Simulation summary

When interstitial F in InAl3P4 in P-43m (an ordered alloy) is calculated with DD-RSH-CAM, the dNN(F–P) at q = +1 is 1.72 angstrom and the dNN(F–Al) at q = -1 is 2.07 angstrom.